Calculated properties

Ta2Nb3 (I4/mmm, No. 139), on the lattice of Ta2Mo3; PBEsol; density of states within about 0.2 eV of the Fermi level: 1.317 states/eV per atom; shear modulus (Hill average): 54.41 GPa; Young's modulus (Hill average): 152.6 GPa; elastic constant C11: 357.8 GPa; elastic constant C12: 208.9 GPa; elastic constant C13: 212.9 GPa
Hf8Zn (I4/mmm), at 2 GPa; r²SCAN; theoretical band gap: 0.00 eV